Si–N bond scission by aqueous HF/HCl in the SiN_x model cluster Si(NH₂)₃-NHSiH₃, 3 further explicit waters, etchant at 1 mol/L, its parts already together, a second alternative to the lowest path found, associative path by r2SCAN-D4/SMD//B3LYP-D4 (remark: this method missed its lab check; ωB97M-V's Si-N barriers are far below those from measured etch rates) -> Gibbs energy barrier at 25 °C (largest rise from the reactants or any minimum reached first) 60.2 kJ/mol
acid-assisted (H₃O⁺) Si–N bond breaking by H2O at Si(OH)₂-NH in the Si3N4 model ring Si(OH)₂NH(SiH₂NH) in aqueous medium, extra explicit waters: 3, etchant: 1 M, mechanism: associative by ωB97M-V/C-PCM//B3LYP-D4 (remark: this method missed its lab check; ωB97M-V's Si-N barriers are far below those from measured etch rates) -> Gibbs energy barrier at 25 °C (largest rise from the reactants or any minimum reached first) 8.8 kJ/mol, log10 of the Eyring rate per bond in s⁻¹ (25 °C, 1 mol/L of etchant) 11.3
the aqueous cleavage of the Ge-H bond of GeH(GeH3)2-H (a cluster model of germanium) by F⁻, 1 further explicit water, etchant at 1 mol/L, direct path with no adduct by LC-ωPBE-D3(BJ)/SMD//B3LYP-D4 (remark: this method missed its lab check; with so few waters the separated reactants lie too high, so the etchant seems too reactive; ωB97M-V's barriers for Ge and SiGe are far above those from measured etch rates) -> Gibbs energy barrier at 25 °C (largest rise from the reactants or any minimum reached first) 159.0 kJ/mol, log10 of the Eyring rate per bond in s⁻¹ (25 °C, 1 mol/L of etchant) -15.1
aqueous cleavage of the Si-C bond of Si(OH)3-CH2OH (a cluster model of a low-k film, as made or after a plasma) by water, associative mechanism in pure water, 3 extra explicit H2O, alternative to the lowest-energy path found by r2SCAN-D4/SMD//B3LYP-D4 (remark: this method missed its lab check) -> Gibbs energy barrier at 25 °C (largest rise from the reactants or any minimum reached first) 160.4 kJ/mol
the aqueous oxidation of the Si-Si bond of SiF-Si across the dimer of a nine-atom cage cut from Si(100) and capped with H (a cluster model of silicon) by peracetic acid, 3 further explicit waters, etchant at 1 mol/L, multistep oxidation by r2SCAN-D4/SMD//B3LYP-D4 (remark: this method missed its lab check) -> Gibbs energy barrier at 25 °C (largest rise from the reactants or any minimum reached first) 57.7 kJ/mol, log10 of the Eyring rate per bond in s⁻¹ (25 °C, 1 mol/L of etchant) 2.7
the aqueous cleavage of the Si-C bond of Si(OH)3-CH2SiH3 (a cluster model of SiC or SiCO) by F⁻, 6 further explicit waters, etchant at 1 mol/L, associative path by r2SCAN-D4/SMD//B3LYP-D4 (remark: this method missed its lab check) -> Gibbs energy barrier at 25 °C (largest rise from the reactants or any minimum reached first) 132.7 kJ/mol, log10 of the Eyring rate per bond in s⁻¹ (25 °C, 1 mol/L of etchant) -10.5
Si(OSiH₃)₃–CH₃ + H₃PO₄ (aqueous Si–C cleavage, low-k organosilicate cluster model), microsolvated by 3 extra waters, 1 mol/L etchant, associative route, not the most favorable path found by ωB97M-V/C-PCM//B3LYP-D4 (remark: this method missed its lab check) -> Gibbs energy barrier at 25 °C (largest rise from the reactants or any minimum reached first) 201.9 kJ/mol
wet-etch step in which aqueous F⁻ breaks the Si-Ge bond of the SiGe cluster model SiF₃-GeH₃, microsolvated by 3 extra waters, 1 mol/L etchant, associative route, not the most favorable path found by LC-ωPBE-D3(BJ)/SMD//B3LYP-D4 (remark: this method missed its lab check; rough, as a constrained structure stands in for a saddle; ωB97M-V's barriers for Ge and SiGe are far above those from measured etch rates) -> Gibbs energy barrier at 25 °C (largest rise from the reactants or any minimum reached first) 74.7 kJ/mol